Calculated properties

a regular Si–Si bond with an extra F near the interface of SiO₂ on Si₀.₅Ge₀.₅(001) at its own relaxed lattice constant (distance from interface 2 into the Si₀.₅Ge₀.₅: 0.7 Å) was studied in TASK (remark: one site in one model; the passivant doesn't stay bonded at the defect; the same calculation in HSE06 missed its lab check), where its transition level above valence band of Si0.5Ge0.5 (+1/-1) equals 0.18 eV.
Within rev-vdW-DF2, the reaction HfCp2* → Hf(Cp)* + (Cp)* on Si-terminated HfSi(210) (axes b < c < a) (remark: DFT didn't follow the whole path) is found to have a Hf-C distance in the transition state (breaking bond) of 2.90 Å, a magnitude of the transition state's imaginary frequency (rigid slab) of 76 cm-1, a net Bader charge on the adsorbate in the transition state of 0.09 e and a zero-point correction to the forward barrier of -0.04 eV.
An O atom (bonded to 1 In and 2 Ga; 2.74 Å from the defect) at an O vacancy with one H 2.2 Å away (charge -1; as H on metal; the missing O was bonded to 2 In and 2 Ga; the metals nearest to the vacant site are In at 1.5 Å, Zn at 1.7 Å, In at 2.3 Å, Ga at 2.8 Å and Ga at 3.7 Å) in a-InGaZnO (In:Ga:Zn = 4:2:3) was studied in r²SCAN (remark: such values missed their lab check; a learned potential made the glass; metals trap two of the electrons, and in HSE06 such forms are almost never as stable as charge +1), where its quadrupole coupling C_Q of ¹⁷O equals 5.28 MHz and its field-gradient asymmetry η equals 0.43.
Within r2SCAN on HSE06 geometries, the W_Hf-Zr_Hf complex in m-hafnium(IV) oxide (charge 0, spin 1, about C1 symmetry, nucleus: Zr with 7 O at 2.04 to 2.27 Å, part of the defect, 3.91 Å from the atom with the most spin) (remark: hardly checked against measurements for such a metal; the isotropic part lacks core polarization; in a test radical the isotropic part was over 25% off the all-electron value) is found to have an axial ⁹¹Zr hyperfine coupling b (A∥ = a + 2b) of 0.35 MHz.
The F_O-Ti_Ga complex in beta-gallium sesquioxide (charge +1, spin 1/2, on the O site with 3 Ga at a mean 1.91 Å and the Ga site with 6 O at a mean 2.00 Å, about C1 symmetry, nucleus: Ga with 5 O at 1.91 to 2.00 Å, 3.25 Å from the atom with the most spin) was studied in HSE06 (remark: the isotropic part lacks core polarization), where its principal ⁶⁹Ga hyperfine value (smallest in size) equals 37.3 MHz, its principal ⁶⁹Ga hyperfine value (middle in size) equals 37.6 MHz and its principal ⁶⁹Ga hyperfine value (largest in size) equals 40.2 MHz.
Within harmonic transition-state theory on rev-vdW-DF2, the breakup of surface-bound CH₃OH into adsorbed CH₃ and OH fragments on the (211) face of rhodium already carrying 2.8 CH₂CHCH₂ per square nanometer (surface cell area 1.07 nm²) (remark: this method missed its lab check on clean surfaces' barriers) is found to have a log10 of the forward rate constant in s⁻¹ (200 °C) of -4.4, a log10 of the forward rate constant in s⁻¹ (300 °C) of -1.4, a log10 of the forward rate constant in s⁻¹ (400 °C) of 0.8, a log10 of the backward rate constant in s⁻¹ (300 °C, per site at unit coverages) of -5.1 and a log10 of the reaction probability per collision from the gas (300 °C, if the layer doesn't block it) of -12.8.
An O atom (bonded to 3 In and 1 Ga; 3.90 Å from the defect) at interstitial H (charge -1; as a hydroxyl; nearest metals Ga at 2.4 Å, In at 2.5 Å, Ga at 2.7 Å, Zn at 2.7 Å and In at 2.7 Å) in a-InGaZnO (In:Ga:Zn = 2:1:1) was studied in HSE06 on r2SCAN geometries (remark: such values missed their lab check; a learned potential made the glass; metals trap two of the electrons, and in HSE06 such forms are almost never as stable as charge +1; includes a lasting rearrangement of the glass), where its quadrupole coupling C_Q of ¹⁷O equals 1.54 MHz.
Within HISS, a V_O–H pair near the SiO₂/GaN heterointerface on the polar faces (depth 5.8 Å in a-SiO₂ from interface 1 with the Ga face (0001) of GaN) (remark: one site in one model; the same calculation in HSE06 missed its lab check) is found to have a transition level above valence band of GaN (+1/-1) of 3.39 eV.
An O atom (neighbours Ga at 1.87 Å (which has 5 O), In at 2.09 Å (5 O), In at 2.12 Å (5 O); 2.28 Å from the defect) at an O vacancy (charge +2; the missing O was bonded to 2 In and 2 Ga; nearest metals Ga at 2.0 Å, Ga at 2.1 Å, In at 2.4 Å, In at 2.5 Å and Ga at 3.2 Å) in a-InGaO (In:Ga = 1:1) was studied in r2SCAN with half a core hole (remark: such values missed their lab check; a learned potential made the glass), where its shift of the onset of the O K-edge absorption (relative to the same atom without the defect) equals 0.34 eV and its shift of the centroid of the O K-edge absorption (relative to the same atom without the defect) equals -0.12 eV.
Within LDA, a bilayer of GaSe-type GaInSe2 (Se-Ga-In-Se from the bottom) on GaSe-type GaInSe2 (Se-In-Ga-Se from the bottom) in AbbA BaaB stacking (stacking written from the bottom layer up, anion sites capitalized) (remark: not checked against measurements) is found to have an interlayer spacing between the facing atomic planes of 3.078 Å, an interlayer shear mode of rigid layers of 12.9 cm-1 and an interlayer breathing mode of rigid layers of 25.2 cm-1.
the reaction of the HF₂⁻ anion with Si(OSiH₃)F₂–OSiH₃ (model compound for SiO₂) that cleaves the Si–O linkage in water (microsolvated by 2 extra waters, 1 mol/L etchant, associative route) was studied in r2SCAN-D4/SMD//B3LYP-D4 (remark: this method missed its lab check), where its Gibbs energy of the reactant complex relative to the separated reactants (25 °C) equals 17.5 kJ/mol, its Gibbs energy of the first transition state relative to the separated reactants (Si-F forms, 25 °C) equals 21.3 kJ/mol, its Gibbs energy of the first intermediate relative to the separated reactants (adduct, 25 °C) equals 0.1 kJ/mol, its Gibbs energy of the second transition state relative to the separated reactants (Si-F forms and H transfer, 25 °C) equals 20.7 kJ/mol, its Gibbs energy of the second intermediate relative to the separated reactants (adduct, 25 °C) equals 11.5 kJ/mol and its Gibbs energy of the third intermediate relative to the separated reactants (adduct, 25 °C) equals -8.0 kJ/mol.
Within HSE06, a near-interface V_Si at the polar faces of 4H-SiC under nitrided SiO₂ (3.2 Å into the 4H-SiC from interface 1, the Si face, (0001), of 4H-SiC against nitrided SiO2, at a site bonded to 4 C, Fermi level at the VBM of 4H-SiC, against Si) (remark: one site in one model; the defect moves or rebonds away from this site; a broken-symmetry spin state; not checked against measurements) is found to have a formation energy (charge 0) of 6.81 eV.
Within r2SCAN+rVV10 on r2SCAN geometries, an additional ruthenium atom in the amorphous GeSe matrix (E_F = E_CBM − E_g/2) (remark: not checked against measurements; a learned potential made the glass) is found to have a most stable charge state of 0.00 e.
H/GaAs(110) with 1.5 H atoms nm⁻² adsorbed on the originally clean surface (1.35 nm² surface cell) was studied in r2SCAN+rVV10 (remark: from a provisional projection), where its mean ICOHP of the intact back bonds to Ga before the modification (surface As bonded to 1 H of the added atoms) equals -5.25 eV and its mean ICOHP of the intact back bonds to Ga after the modification (surface As bonded to 1 H of the added atoms) equals -4.75 eV.
The reaction Si-N + H2 → Si-H + H-N of one molecule with one Si-N bond in glassy Hf₂Si₂O₅N₂ (at one 1.68 Å bond picked for a low transition state, with the attacked Si bonded to 2 O and 2 N, and the leaving N to 2 Si and 1 Hf at angles of 121° and 128° to the bond, in the product) was studied in r2SCAN+rVV10 (remark: a learned potential made the glass; other bonds change too; the attacked bond doesn't fully break), where its distance from the attacked Si to the leaving N equals 1.87 Å, its distance from the attacked Si to the molecule's attacking H equals 1.64 Å, its distance from the molecule's attacking H to the transferred H equals 2.68 Å and its distance from the leaving N to the transferred H equals 1.03 Å.
An O atom (neighbours Zn at 1.95 Å (which has 4 O), Zn at 1.97 Å (4 O), In at 2.17 Å (5 O), In at 2.48 Å (6 O)) in amorphous In-Zn oxide (In:Zn = 1:2) (defect-free, quenched sample 6, 1 eV broadening, energy scale calibrated to ZnO's measured peak) was studied in r2SCAN with a full core hole (remark: such values missed their lab check; a learned potential made the glass), where its onset of the O K-edge absorption (where the cross-section reaches 0.25 Mb) equals 531.40 eV, its centroid of the O K-edge absorption (over 528 to 548 eV) equals 538.23 eV, its peak energy of the O K-edge absorption (1st of 2 peaks) equals 533.9 eV and its peak energy of the O K-edge absorption (2nd of 2 peaks) equals 537.9 eV.
Within HSE06//r2SCAN+rVV10, the reaction O(surface) + F2(g) → 2 F(surface) + 1/2 O2(g) on fluorinated anatase TiO₂(101) with 5.2 terminal and 5.2 bridging F per nm², after replacement of 1.7 O per nm² by 2 F each (1.16 nm² surface cell) (remark: not checked against measurements; a rebuilt layer, which a real surface needn't reach) is found to have a mean reaction energy (from zero up to this coverage) of -3.83 eV.
Within HSE06 on r2SCAN geometries, an H atom (of a hydroxyl; nearest O at 0.976 and 1.81 Å; its O has Zn at 1.93 Å (which has 4 O), Zn at 2.08 Å (5 O), Zn at 2.14 Å (5 O)) at interstitial H (charge -1; as a hydroxyl; nearest metals Zn at 2.3 Å, Zn at 2.4 Å, Zn at 2.5 Å, Zn at 2.6 Å and In at 2.8 Å) in a-InGaZnO (In:Ga:Zn = 2:1:3) (remark: such values missed their lab check, which had only other elements; a learned potential made the glass; metals trap two of the electrons, and in HSE06 such forms are almost never as stable as charge +1; includes a lasting rearrangement of the glass) is found to have a quadrupole coupling C_Q of ²H of 0.258 MHz and a field-gradient asymmetry η of 0.06.
Within rev-vdW-DF2, the band of the O-H stretch of hydrogen-bonded OH bonded to La and Si (one mode per cell) at the reacting site after the step La-O-H* + HfCl4 → La-O-HfCl3* + HCl (earlier: LaCp3 binds at O-H and loses Cp as CpH, then H2O replaces the grafted group's Cp with OH, releasing CpH (twice)) on low-cristobalite SiO₂(101) (single-silanol coverage: 4.9 nm⁻²) (cell area 1.6 nm²) (remark: not checked against measurements; the product may have lower forms) is found to have an infrared intensity (per cell, field normal to the surface) of 430 km/mol.
Zn on Si's site next to interstitial Ni in diamond cubic Si (Fd-3m) (charge -1, spin 1/2, about Cs symmetry, nucleus: Ni with 5 Si at 2.30 to 2.34 Å and 1 Zn at 2.38 Å, part of the defect and with the most spin) was studied in DD-PBE0 on HSE06 geometries (remark: not checked against measurements), where its quadrupole coupling eQVzz/h of ⁶¹Ni equals -5.19 MHz.
Within rev-vdW-DF2//r2SCAN+rVV10, a neutral In atom on Ge's site in clean Ge(001)-(2×1) under −3.0% biaxial strain (1.20 nm² surface cell) (remark: r2SCAN+rVV10 missed its lab check; includes a rearrangement of the surface) is found to have a segregation energy from the ninth atomic layer to the third atomic layer (under a dimer row) (negative if favourable) of -0.42 eV.
An O atom (bonded to 1 Ga and 2 Zn; to 1 Ga and 3 Zn without the defect; 2.87 Å from the defect) at an O vacancy (charge 0; the missing O was bonded to 1 Ga and 2 Zn; nearest metals Zn at 1.6 Å, Zn at 1.6 Å, Ga at 1.6 Å, Zn at 3.2 Å and Zn at 3.4 Å) in amorphous Ga-Zn oxide (Ga:Zn = 1:5) was studied in r²SCAN (remark: such values missed their lab check; a learned potential made the glass; the sign means little, as η is near 1), where its quadrupole coupling C_Q of ¹⁷O equals 4.59 MHz and its field-gradient asymmetry η equals 0.94.
Within r²SCAN, an O atom (bonded to 1 In and 3 Zn; 3.55 Å from the defect) at interstitial H (charge -1; as H on metal; nearest metals In at 1.8 Å, In at 1.9 Å, Zn at 2.9 Å, Zn at 3.0 Å and Zn at 3.2 Å) in amorphous In-Zn oxide (In:Zn = 1:1) (remark: not checked against measurements; a learned potential made the glass; usually not the lowest form at this charge; without the cell's charged background, about 0.2 eV higher per unit of positive charge; with the core hole its sign may differ) is found to have an initial-state O 1s binding-energy shift (relative to its element's mean in the defect-free film) of 0.32 eV and an initial-state O 1s binding-energy shift (relative to the same atom without the defect) of -0.01 eV.
the polar Pca2₁ phase of HfO₂ with 12.5 cat.% Y and compensating vacancies on 3.12% of O sites ((001) film, +2% biaxial strain, Hf₂₈Y₄O₆₂ SQS cell, homogeneous polarization switching via the tetragonal phase) was studied in HSE06 on r2SCAN+rVV10 geometries (remark: not checked against measurements; the tetragonal structure is distorted; the reversed state isn't stable), where its barrier to reach the tetragonal phase equals 31.8 meV per formula unit.